First-principles data

With r²SCAN+rVV10, we obtain for the band of the C-H stretch of CH3 bonded to N (the higher in wavenumber of 2 such; one mode per cell) at the reacting site after the step Hf-O-H* + Zr(NMe2)4 → Hf-O-Zr(NMe2)3* + HNMe2 (earlier: HfCl4 binds at O-H and loses Cl as HCl, then H2O replaces the grafted group's Cl with OH, releasing HCl (three times)) on SiO2(101) (α-cristobalite, 4.9 single silanols/nm²) (computational cell 1.6 nm² in area) (remark: the product may have lower forms) a mean length of the bonds involved in the stretch of 1.098 angstrom and a Cartesian IFC between the bonded atoms in the bond direction of 28.3 eV/Å².
With r²SCAN+rVV10, we obtain for the band of the O-H stretch of OH bonded to Al (one mode per cell) at the reacting site after the step O-H* + HfCl4 → O-HfCl3* + HCl on α-Al2O3(1-102) (hydroxylated, terminal OH: 4.1 nm⁻², bridging OH: 4.1 nm⁻²) (computational cell 1.2 nm² in area) (remark: the product may have lower forms) a mean length of the bonds involved in the stretch of 0.957 angstrom and a Cartesian IFC between the bonded atoms in the bond direction of 51.5 eV/Å².
With rev-vdW-DF2, we obtain for the band of the W-F stretch of F bonded to W (mixed with the bend of OH bonded to Ga and W; the higher in wavenumber of 2 such; one mode per cell) at the reacting site after the step O-H* + WF6 → O-WF5* + HF on amorphous InGaZnO4 slab bearing 6.9 OH per square nanometer of surface (computational cell 1.2 nm² in area) (remark: one small patch, and a learned potential made the glass; the product may have lower forms) a mean length of the bonds involved in the stretch of 1.878 angstrom.
With r²SCAN+rVV10, we obtain for the band of the symmetric N-H stretch of weakly hydrogen-bonded NH2 bonded to Si (2 modes per cell) at the reacting site after the step N-H* + SiPh(OMe)3 → N-SiPh(OMe)2* + MeOH on β-Si3N4(0001) with 6.0 NH2 and 6.0 NH per nm² (1.5 nm² cell) (remark: the product may have lower forms) a mean length of the bonds involved in the stretch of 1.014 angstrom, a Cartesian IFC between the bonded atoms in the bond direction of 41.2 eV/Å² and a d_HB(H···N/O) of 2.36 angstrom.
With r²SCAN+rVV10, we obtain for the band of the Si-C stretch of CH3 bonded to Si (one mode per cell) at the reacting site after the step Ga(CH3)3(g) → Ga(CH3)2* + CH3* (at two bonded surface atoms (bare Si and bare Si)) on otherwise H-passivated (110) surface of Si (computational cell 1.3 nm² in area) (remark: the product may have lower forms) a mean length of the bonds involved in the stretch of 1.891 angstrom, a Cartesian IFC between the bonded atoms in the bond direction of 12.7 eV/Å² and a proportion of the band due to the named motion of 72 %.